{"formula": "Ta2Pd3Ru3Si4", "sg": "I4/mmm", "xc": "OFR2", "density of states within about 0.4 eV of the Fermi level [states/eV per atom]": 0.643}
{"formula": "HfRhCuSi2", "sg": "No. 22", "xc": "AM05", "density of states within about 0.4 eV of the Fermi level [states/eV per atom]": 0.417}
{"formula": "Al6AsPS4", "sg": "No. 12", "xc": "r2SCAN+SOC", "density of states within about 0.4 eV of the Fermi level [states/eV per atom]": 0.263}
{"formula": "RuAl", "sg": "P4/mmm", "xc": "revTPSS", "density of states within about 0.4 eV of the Fermi level [states/eV per atom]": 0.757}
{"formula": "LaGe", "sg": "No. 11", "xc": "HISS", "density of states within about 0.4 eV of the Fermi level [states/eV per atom]": 0.586}
{"formula": "AlNi", "sg": "Cmmm", "xc": "HSE06", "density of states within about 0.4 eV of the Fermi level [states/eV per atom]": 0.275, "highest zone-centre vibration of the computed cell [cm⁻¹]": 401.0}
{"formula": "CaYZn", "sg": "No. 8", "xc": "vdW-DF3-opt2", "density of states within about 0.4 eV of the Fermi level [states/eV per atom]": 0.959}
{"formula": "Hf3Fe2CoPt6", "sg": "No. 12", "xc": "r2SCAN+rVV10", "density of states within about 0.4 eV of the Fermi level [states/eV per atom]": 0.494, "spin polarisation near the Fermi level [%]": -56.96, "largest spin moment on one atom [μB]": 2.658}
{"formula": "AlNiPt2", "sg": "No. 123", "xc": "LDA", "density of states within about 0.4 eV of the Fermi level [states/eV per atom]": 0.814, "largest spin moment on one atom [μB]": 0.000}
{"formula": "HfW2N3", "sg": "No. 155", "xc": "r2SCAN", "density of states within about 0.4 eV of the Fermi level [states/eV per atom]": 0.351}
{"formula": "CoPt2Ni", "sg": "No. 12", "xc": "HSE06", "density of states within about 0.4 eV of the Fermi level [states/eV per atom]": 0.318, "spin polarisation near the Fermi level [%]": -16.42, "largest spin moment on one atom [μB]": 2.185}
{"formula": "Ta3NbAs4Se4", "sg": "No. 6", "xc": "BLYP", "density of states within about 0.4 eV of the Fermi level [states/eV per atom]": 0.549}
{"formula": "HgSnBi2", "sg": "No. 122", "xc": "optB86b-vdW", "density of states within about 0.4 eV of the Fermi level [states/eV per atom]": 0.243}
{"formula": "Hf6Se5S", "sg": "No. 189", "xc": "HSE06", "density of states within about 0.4 eV of the Fermi level [states/eV per atom]": 0.241, "highest zone-centre vibration of the computed cell [cm⁻¹]": 295.3, "energy of mixing from HfSe and HfS in the P63/mmc structure [meV/atom]": 9.486}
{"formula": "Mn2AuC", "sg": "C2/m", "xc": "r2SCAN+rVV10", "density of states within about 0.4 eV of the Fermi level [states/eV per atom]": 0.381, "spin polarisation near the Fermi level [%]": -45.73, "largest spin moment on one atom [μB]": 2.832}
{"formula": "TaVCu6Zn4", "sg": "No. 139", "xc": "r2SCAN+SOC", "density of states within about 0.4 eV of the Fermi level [states/eV per atom]": 0.474}
{"formula": "GeSi5C5Sn", "sg": "No. 156", "case": "+1.6% (0001) biaxial strain", "xc": "PBEsol", "density of states within about 0.4 eV of the Fermi level [states/eV per atom]": 0.115, "mean in-plane stress, positive in tension [GPa]": 4.939}
{"formula": "NiCuP2", "sg": "No. 164", "xc": "mBEEF", "density of states within about 0.4 eV of the Fermi level [states/eV per atom]": 0.292}
{"formula": "TiZr2Ag", "sg": "No. 65", "xc": "optB86b-vdW", "density of states within about 0.4 eV of the Fermi level [states/eV per atom]": 0.907}
{"formula": "RuCoNi2Si8", "sg": "No. 123", "xc": "HSE06", "density of states within about 0.4 eV of the Fermi level [states/eV per atom]": 0.238, "shear modulus (Hill average) [GPa]": 59.00, "Young's modulus (Hill average) [GPa]": 160.3, "elastic constant C11 [GPa]": 219.8, "elastic constant C12 [GPa]": 177.7, "elastic constant C13 [GPa]": 165.3}
{"formula": "Au4SnSb", "sg": "P4mm", "xc": "HISS", "density of states within about 0.4 eV of the Fermi level [states/eV per atom]": 0.254}
{"formula": "MnZn3O4", "sg": "No. 215", "xc": "LDA", "density of states within about 0.4 eV of the Fermi level [states/eV per atom]": 0.333, "spin polarisation near the Fermi level [%]": 96.13, "largest spin moment on one atom [μB]": 4.210, "energy of mixing from ZnO and MnO in the F-43m structure [meV/atom]": -6.157}
{"formula": "AuIn", "sg": "P4/nmm", "xc": "WC", "density of states within about 0.4 eV of the Fermi level [states/eV per atom]": 0.296}
{"formula": "Zr4Te3Se", "sg": "No. 107", "xc": "vdW-DF3-opt1", "density of states within about 0.4 eV of the Fermi level [states/eV per atom]": 0.571, "energy of mixing from ZrTe and ZrSe in the P4/nmm structure [meV/atom]": 17.31}